First-principles data

Q: What does r2SCAN with semicore states give for an O atom (bonded to 3 Ga at 1.85 to 1.98 Å) in amorphous Ga-Zn-O with Ga:Zn = 1:1 (defect-free, melt-quenched sample 5) (remark: such values missed their lab check; a learned potential made the glass)?
A: The ¹⁷O quadrupole coupling constant (C_Q) is 5.34 MHz.

Q: What does DFT (r2SCAN) give for an O atom (bonded to 1 In, 1 Ga and 2 Zn; 3.19 Å from the defect) at an O vacancy holding one H (charge -1; as H on metal; the missing O was bonded to 1 In and 3 Zn; nearest metals Zn at 2.0 Å, Zn at 2.2 Å, In at 2.2 Å, Zn at 2.4 Å and Zn at 3.2 Å) in amorphous In-Ga-Zn oxide (In:Ga:Zn = 2:1:3) (remark: such values missed their lab check; a learned potential made the glass; it may ionize in a larger cell; metals trap two of the electrons, and in HSE06 such forms are almost never as stable as charge +1)?
A: The ¹⁷O quadrupole coupling constant (C_Q) is 4.48 MHz and the ηQ is 0.50.

Q: What does HSE06 on r2SCAN geometries give for an O atom (bonded to 2 Ga and 1 Zn; 2.62 Å from the defect) at an O vacancy (charge 0; the missing O was bonded to 1 In and 2 Ga; nearest metals In at 1.6 Å, Ga at 1.8 Å, Ga at 2.1 Å, In at 2.9 Å and In at 3.6 Å) in amorphous indium gallium zinc oxide with an atomic ratio of In:Ga:Zn = 2:3:1 (remark: such values missed their lab check; a learned potential made the glass)?
A: The ¹⁷O quadrupole coupling constant (C_Q) is -4.02 MHz.

Task: estimate the r2SCAN with semicore states result for an O atom (bonded to 3 In at 2.06 to 2.15 Å) in amorphous In-Ga oxide (In:Ga = 2:1) (defect-free, quenched sample 6) (remark: such values missed their lab check; a learned potential made the glass).
Answer: ¹⁷O quadrupole coupling constant (C_Q) 3.73 MHz

Task: estimate the LAK on r2SCAN geometries result for an O atom (bonded to 1 In and 3 Zn; 3.00 Å from the defect) at an O vacancy (charge 0; the missing O was bonded to 4 Zn; nearest metals Zn at 1.5 Å, Zn at 1.6 Å, Zn at 1.7 Å, Zn at 2.9 Å and Zn at 3.2 Å) in amorphous In-Ga-Zn oxide (In:Ga:Zn = 5:1:6) (remark: such values missed their lab check; a learned potential made the glass).
Answer: ¹⁷O quadrupole coupling constant (C_Q) -1.62 MHz

Task: estimate the r2SCAN with semicore states result for an O atom (bonded to 2 In and 2 Zn at 1.94 to 2.23 Å) in amorphous indium gallium zinc oxide with an atomic ratio of In:Ga:Zn = 1:3:2 (defect-free, melt-quenched sample 8) (remark: such values missed their lab check; a learned potential made the glass).
Answer: ¹⁷O quadrupole coupling constant (C_Q) -1.64 MHz

Task: estimate the HSE06 on r2SCAN geometries result for an O atom (bonded to 1 In and 3 Ga; to 3 Ga without the defect; 2.55 Å from the defect) at an O vacancy (charge 0; the missing O was bonded to 1 In and 2 Ga; nearest metals Ga at 1.6 Å, In at 1.7 Å, Ga at 1.9 Å, Ga at 3.0 Å and Ga at 3.4 Å) in amorphous In-Ga-O with In:Ga = 1:2 (remark: such values missed their lab check; a learned potential made the glass).
Answer: ¹⁷O quadrupole coupling constant (C_Q) 5.02 MHz

Q: What does LAK on r2SCAN geometries give for an O atom (of a hydroxyl; neighbours Zn at 1.93 Å (which has 4 O), Zn at 1.96 Å (4 O); H at 0.985 Å; 0.99 Å from the defect) at interstitial H (charge -1; as a hydroxyl; nearest metals Zn at 2.4 Å, In at 2.5 Å, Zn at 2.6 Å, Zn at 3.0 Å and In at 3.0 Å) in amorphous indium gallium zinc oxide with an atomic ratio of In:Ga:Zn = 2:1:2 (remark: such values missed their lab check; a learned potential made the glass; it may ionize in a larger cell; metals trap two of the electrons, and in HSE06 such forms are almost never as stable as charge +1; includes a lasting rearrangement of the glass; the sign means little, as η is near 1)?
A: The ¹⁷O quadrupole coupling constant (C_Q) is -6.06 MHz and the ηQ is 0.90.

Task: estimate the HSE06 on r2SCAN geometries result for an O atom (bonded to 3 Ga; 3.56 Å from the defect) at an O vacancy (charge +2; the missing O was bonded to 2 Ga and 1 Zn; nearest metals Zn at 1.9 Å, Ga at 1.9 Å, Ga at 3.0 Å, Zn at 3.3 Å and Ga at 3.5 Å) in amorphous Ga-Zn-O with Ga:Zn = 2:1 (remark: such values missed their lab check; a learned potential made the glass).
Answer: ¹⁷O quadrupole coupling constant (C_Q) 5.68 MHz

Q: What does LAK on r2SCAN geometries give for an O atom (bonded to 1 Ga and 3 Zn; 3.15 Å from the defect) (the higher in coupling of 2 such) at an O vacancy (charge 0; the missing O was bonded to 1 Ga and 3 Zn; nearest metals Zn at 1.4 Å, Zn at 1.8 Å, Zn at 1.8 Å, Ga at 3.2 Å and Zn at 3.2 Å) in amorphous Ga-Zn oxide (Ga:Zn = 1:2) (remark: such values missed their lab check; a learned potential made the glass; includes a lasting rearrangement of the glass)?
A: The ¹⁷O quadrupole coupling constant (C_Q) is -2.39 MHz.

Q: What does HSE06 on r2SCAN geometries give for an O atom (of a hydroxyl; neighbours In at 2.09 Å (which has 6 O), In at 2.23 Å (5 O); H at 0.980 Å; 0.98 Å from the defect) at interstitial H (charge -1; as a hydroxyl; nearest metals Ga at 2.4 Å, In at 2.5 Å, In at 2.6 Å, Ga at 2.6 Å and Ga at 2.8 Å) in amorphous In-Ga-O with In:Ga = 1:1 (remark: such values missed their lab check; a learned potential made the glass; it may ionize in a larger cell; metals trap two of the electrons, and in HSE06 such forms are almost never as stable as charge +1; includes a lasting rearrangement of the glass; the sign means little, as η is near 1)?
A: The ¹⁷O quadrupole coupling constant (C_Q) is 4.81 MHz and the ηQ is 0.88.

Task: estimate the HSE06 on r2SCAN geometries result for an O atom (bonded to 3 Ga; 3.64 Å from the defect) at an O vacancy (charge 0; the missing O was bonded to 3 Ga; nearest metals Ga at 1.6 Å, Ga at 1.7 Å, Ga at 2.3 Å, Ga at 3.2 Å and Ga at 3.3 Å) in amorphous Ga-Zn-O with Ga:Zn = 5:1 (remark: such values missed their lab check; a learned potential made the glass; includes a lasting rearrangement of the glass).
Answer: ¹⁷O quadrupole coupling constant (C_Q) 5.52 MHz

Task: estimate the HSE06 on r2SCAN geometries result for an O atom (bonded to 3 Ga; to 2 Ga and 1 Zn without the defect; 3.90 Å from the defect) at an O vacancy (charge +2; the missing O was bonded to 2 Ga and 1 Zn; nearest metals Ga at 1.6 Å, Ga at 2.4 Å, Zn at 2.7 Å, Ga at 3.0 Å and Ga at 3.5 Å) in amorphous indium gallium zinc oxide with an atomic ratio of In:Ga:Zn = 1:4:1 (remark: such values missed their lab check; a learned potential made the glass; includes a lasting rearrangement of the glass).
Answer: ¹⁷O quadrupole coupling constant (C_Q) 6.04 MHz

Q: What does LAK on r2SCAN geometries give for an O atom (bonded to 2 Ga and 1 Zn at 1.84 to 1.98 Å) in amorphous indium gallium zinc oxide with an atomic ratio of In:Ga:Zn = 1:2:1 (defect-free, melt-quenched sample 7) (remark: such values missed their lab check; a learned potential made the glass)?
A: The ¹⁷O quadrupole coupling constant (C_Q) is 3.55 MHz.

Q: What does LAK on r2SCAN geometries give for an O atom (bonded to 1 In and 2 Ga at 1.80 to 2.17 Å) in amorphous In-Ga-Zn oxide (In:Ga:Zn = 3:2:1) (defect-free, quenched sample 7) (remark: such values missed their lab check; a learned potential made the glass)?
A: The ¹⁷O quadrupole coupling constant (C_Q) is 4.00 MHz.

Q: What does DFT (r2SCAN) give for an O atom (bonded to 1 In and 2 Ga; 2.88 Å from the defect) at an O vacancy with one H 2.3 Å away (charge +1; as H on metal; the missing O was bonded to 1 In, 1 Ga and 1 Zn; the metals nearest to the vacant site are In at 2.1 Å, Zn at 2.4 Å, Ga at 3.3 Å, In at 3.5 Å and Zn at 3.7 Å) in low-density amorphous InGaZnO4 (5.24 g/cm³) (remark: such values missed their lab check; a learned potential made the glass; includes a lasting rearrangement of the glass)?
A: The ¹⁷O quadrupole coupling constant (C_Q) is 5.14 MHz and the ηQ is 0.35.

Q: What does HSE06 on r2SCAN geometries give for an O atom (bonded to 2 In and 2 Zn; 3.63 Å from the defect) at interstitial H (charge -1; as a hydroxyl; nearest metals In at 2.4 Å, In at 2.5 Å, In at 2.6 Å, Zn at 2.6 Å and In at 2.9 Å) in amorphous In-Zn oxide (In:Zn = 2:1) (remark: such values missed their lab check; a learned potential made the glass; the structure isn't a minimum in HSE06; it may ionize in a larger cell; metals trap two of the electrons, and in HSE06 such forms are almost never as stable as charge +1; includes a lasting rearrangement of the glass)?
A: The ¹⁷O quadrupole coupling constant (C_Q) is -2.16 MHz.

Q: What does LAK on r2SCAN geometries give for an O atom (bonded to 1 Ga and 2 Zn; 2.89 Å from the defect) (the lower in coupling of 2 such) at interstitial H (charge -1; as H on metal; nearest metals Zn at 1.6 Å, Ga at 2.2 Å, Ga at 2.6 Å, Ga at 3.0 Å and Zn at 3.1 Å) in amorphous indium gallium zinc oxide with an atomic ratio of In:Ga:Zn = 1:1:4 (remark: such values missed their lab check; a learned potential made the glass; usually not the lowest form at this charge; includes a lasting rearrangement of the glass)?
A: The ¹⁷O quadrupole coupling constant (C_Q) is 4.26 MHz.

Task: estimate the LAK on r2SCAN geometries result for an O atom (bonded to 3 Ga; 2.66 Å from the defect) at an O vacancy with one H 2.4 Å away (charge -1; as H on metal; the missing O was bonded to 4 Ga; the metals nearest to the vacant site are Ga at 1.2 Å, Ga at 1.5 Å, Ga at 3.2 Å, Ga at 3.4 Å and Ga at 3.4 Å) in non-crystalline Ga2O3 (remark: such values missed their lab check; a learned potential made the glass; metals trap two of the electrons).
Answer: ¹⁷O quadrupole coupling constant (C_Q) 5.93 MHz

Q: What does DFT (r2SCAN) give for an O atom (bonded to 3 In and 1 Zn; 3.66 Å from the defect) at an O vacancy holding two H (charge +2; as one H on metal and a hydroxyl; the missing O was bonded to 1 Ga and 2 Zn; nearest metals Ga at 1.9 Å, Zn at 2.0 Å, Zn at 2.5 Å, Ga at 3.3 Å and Zn at 3.4 Å) in amorphous indium gallium zinc oxide with an atomic ratio of In:Ga:Zn = 1:1:2 (remark: such values missed their lab check; a learned potential made the glass)?
A: The ¹⁷O quadrupole coupling constant (C_Q) is -2.12 MHz and the ηQ is 0.56.

Task: estimate the LAK on r2SCAN geometries result for an O atom (bonded to 2 In, 1 Ga and 1 Zn; 2.72 Å from the defect) at an O vacancy with one H 2.6 Å away (charge -1; as H on metal; the missing O was bonded to 2 In and 2 Zn; the metals nearest to the vacant site are Zn at 1.6 Å, In at 1.9 Å, In at 2.1 Å, Zn at 2.5 Å and Zn at 3.5 Å) in amorphous indium gallium zinc oxide with an atomic ratio of In:Ga:Zn = 2:1:1 (remark: such values missed their lab check; a learned potential made the glass; metals trap two of the electrons, and in HSE06 such forms are almost never as stable as charge +1).
Answer: ¹⁷O quadrupole coupling constant (C_Q) -2.88 MHz

Task: estimate the LAK on r2SCAN geometries result for an O atom (bonded to 2 In and 1 Ga; 3.23 Å from the defect) at interstitial H (charge -1; as H on metal; nearest metals In at 1.9 Å, In at 2.2 Å, Ga at 2.8 Å, Zn at 2.9 Å and In at 2.9 Å) in amorphous In-Ga-Zn oxide (In:Ga:Zn = 3:1:1) (remark: such values missed their lab check; a learned potential made the glass; usually not the lowest form at this charge).
Answer: ¹⁷O quadrupole coupling constant (C_Q) -5.00 MHz

Task: estimate the LAK on r2SCAN geometries result for an O atom (bonded to 1 In and 2 Ga; 3.67 Å from the defect) at an O vacancy holding two H (charge +2; as one H on metal and a hydroxyl; the missing O was bonded to 3 Ga; nearest metals Ga at 1.9 Å, Ga at 2.2 Å, Ga at 2.3 Å, In at 3.5 Å and Ga at 3.7 Å) in amorphous In-Ga-O with In:Ga = 1:5 (remark: such values missed their lab check; a learned potential made the glass).
Answer: ¹⁷O quadrupole coupling constant (C_Q) 4.94 MHz

Task: estimate the r2SCAN with semicore states result for an O atom (bonded to 4 Zn at 1.98 to 2.05 Å) in amorphous Ga-Zn-O with Ga:Zn = 1:5 (defect-free, melt-quenched sample 3) (remark: such values missed their lab check; a learned potential made the glass).
Answer: ¹⁷O quadrupole coupling constant (C_Q) -1.73 MHz